DFT results

HSE predicts that neutral antisite Ca on the Al sublattice (site 2 of 4) in BaCa3Al8 [P3m1] (pure-element reservoirs, 36-atom supercell) (remark: doubtful: it includes the strain energy of another functional's geometry) has a formation energy of 0.96 eV. r²SCAN+rVV10 predicts that neutral antisite Se on the Bi sublattice in NiBiSe [P2_13] (pure-element reservoirs, 24-atom supercell) has a formation energy of 0.23 eV. HSE predicts that a neutral Mo-on-Se antisite (site 7 of 8) in Ta2WMoSe8 [P1] (24-atom cell, from the pure elements) (remark: doubtful: it includes the strain energy of another functional's geometry) has a formation energy of 4.03 eV. r²SCAN predicts that the neutral Sb vacancy (site 1 of 4) in Ga2AlSb3 [Pmm2] (pure-element reservoirs, 24-atom supercell) (remark: doubtful) has a formation energy of 3.55 eV. r²SCAN gives the neutral In vacancy in InGa3AlN5 [Imm2] (pure-element reservoirs, 50-atom supercell) a formation energy of 5.53 eV. OFR2 predicts that a neutral Ga vacancy (next to 2 Fe and 9 Ga) in MnFeGa12 [Amm2] (28-atom cell, from the pure elements) (remark: doubtful: it includes the strain energy of another functional's geometry) has a formation energy of 0.21 eV. MACE-MPA-0 (machine-learned potential) gives neutral antisite In on the S sublattice (site 2 of 2) in Sc6InS4 [P2_1/m] (pure-element reservoirs, 44-atom supercell) a formation energy of 4.19 eV. SevenNet-0+D3(BJ) (machine-learned potential) gives the neutral In vacancy (site 4 of 4) in In4Ga4S3Se5 [P3m1] (pure-element reservoirs, 48-atom supercell) a formation energy of 2.48 eV. GGA-PBEsol gives a neutral Pd vacancy (8-fold site) in PtPd3In4 [R-3m] (32-atom cell, from the pure elements) a formation energy of 1.07 eV. HSE gives a neutral Al vacancy (site 5 of 6) in Al6PAs3Sb2 [P3m1] (48-atom cell, from the pure elements) (remark: doubtful: it includes the strain energy of another functional's geometry) a formation energy of 4.01 eV. r²SCAN+D3(BJ)-ATM+SOC predicts that a neutral Cd vacancy (site 4 of 5) in Cd5ZnS4Te2 [P3m1] (36-atom cell, from the pure elements) has a formation energy of 1.48 eV. PET-OMat-S (machine-learned potential) gives a neutral Ga-on-Al antisite (4-fold site) in Sr2Au4GaAl3 [P-4m2] (30-atom cell, from the pure elements) a formation energy of 0.07 eV. GGA-PBEsol gives the neutral Pd vacancy in YPd3Se4 [Pm-3n] (pure-element reservoirs, 32-atom supercell) a formation energy of 0.40 eV. PET-MAD-S 1.6 (machine-learned potential) gives the neutral Bi vacancy in Hf6SiBi2 [P31m] (pure-element reservoirs, 27-atom supercell) a formation energy of 3.05 eV. r²SCAN predicts that the neutral Li vacancy in tavorite LiFeSO4F [P-1] (pure-element reservoirs, 32-atom supercell) has a formation energy of 2.68 eV. BEEF-vdW predicts that the neutral Pt vacancy in RhPtCu2 [P4/mmm] (pure-element reservoirs, 32-atom supercell) (remark: doubtful: it includes the strain energy of another functional's geometry) has a formation energy of 1.08 eV.